Computed values

compound, system, theory, remark, barrier for the same area of wall without the defect [eV]
F on the O site at the 180° ferroelectric domain wall on the (100) plane in tetragonal PbTiO3, "a and b locked to those of SrTiO3, defect with q = +1 at (0.5, 0, 0.5) (non-polar parent cell, fractional), A_wall = 65 Å² per defect, flat-wall switching path", HSE06 on r²SCAN+rVV10 geometries, not checked against measurements; may not be converged with the cell's length, 0.402
"Zr on the Hf sublattice at the 180° domain boundary on (010) in polar orthorhombic Hf0.5Zr0.5O2 (Pca2_1, No. 29)", "with the tetragonal pattern kept and the polar layers in register, cations ordered in planes that alternate along c, at -2% biaxial strain across the polar axis, charge 0, defect at (0, 0, 0) of the non-polar parent's cell, one defect per 53 Å² of wall, wall moving with oxygen staying in its cation tetrahedron", HSE06 on r²SCAN+rVV10 geometries, not checked against measurements, 0.098
Y in place of Hf at the 180° domain wall on (100) in polar orthorhombic (Pca21) HfO2, "with the tetragonal pattern kept and the polar layers in register, charge -1, defect at (0, 0, 0) of the non-polar parent's cell, one defect per 51 Å² of wall, wall moving with oxygen staying in its cation tetrahedron", PBEsol on r²SCAN+rVV10 geometries, not checked against measurements; depends on the cell's width, 0.321
Al substituting for Zr paired with an O vacancy at the 180° domain wall on (100) in polar orthorhombic (Pca2₁) ZrO2, "with the tetragonal pattern reversed and the polar layers in register, charge +1, defect at (0, 0, 0) and (0.25, -0.25, -0.25) of the non-polar parent's cell, 3-fold O site, one defect per 51 Å² of wall, wall moving with oxygen crossing the cation plane", r²SCAN on r²SCAN+rVV10 geometries, not checked against measurements, 0.071
Y in place of Hf paired with a vacancy of O at the 180° domain wall on (010) in polar orthorhombic (Pca21) Hf0.5Zr0.5O2, "with the tetragonal pattern kept and the polar layers in register, cations ordered in planes that alternate along c, charge +1, defect at (0, 0, 0) and (-0.25, -0.25, -0.25) of the non-polar parent's cell, 3-fold O site, one defect per 53 Å² of wall, wall moving with oxygen staying in its cation tetrahedron", LDA on r²SCAN+rVV10 geometries, not checked against measurements, 0.080
La in place of Zr paired with a vacancy of O at the 180° domain wall on (010) in polar orthorhombic (Pca21) ZrO2, "with the tetragonal pattern reversed and the polar layers in register, which is locally Pbca, charge +1, defect at (0, 0, 0) and (0.25, -0.25, -0.25) of the non-polar parent's cell, 3-fold O site, one defect per 54 Å² of wall, wall moving with oxygen crossing the cation plane", HSE06 on r²SCAN+rVV10 geometries, not checked against measurements, 0.768
substitutional Gd on the Hf site at the 90° head-to-tail (011) domain wall of orthorhombic Pca2_1 HfO2, "twin variants related by abc → acb, charge state -1, defect coordinates (0, 0, 0) referred to the paraelectric parent cell, one defect in 74 Å² of wall, wall moves by O displacements within the original cation tetrahedra", PBEsol on r²SCAN+rVV10 geometries, not checked against measurements, 0.079
"N on the O sublattice at the 180° domain boundary on (100) in polar orthorhombic Hf0.5Zr0.5O2 (Pca2_1, No. 29)", "tetragonal mode preserved across the wall, polar layers in registry, layered cation order along c, q = -1, defect at (0.25, 0.25, 0.25) in the nonpolar parent cell, 4-fold coordinated O site, one defect per 51 Å² of wall, wall motion with O remaining in its cation tetrahedron", HSE06 on r²SCAN+rVV10 geometries, not checked against measurements; depends on the cell's width, 0.297